At the LAK on r2SCAN geometries level, an O atom (bonded to 2 Ga and 1 Zn; 2.75 Å from the defect) at an O vacancy holding two H (charge +2; as one H on metal and a hydroxyl; the missing O was bonded to 2 Ga and 1 Zn; nearest metals Ga at 1.8 Å, Zn at 2.0 Å, Ga at 2.7 Å, Zn at 3.1 Å and Zn at 3.6 Å) in amorphous InGaZnO4 of low density (5.24 g/cm³) (remark: such values missed their lab check; a learned potential made the glass) shows a quadrupole coupling C_Q of ¹⁷O of -4.59 MHz.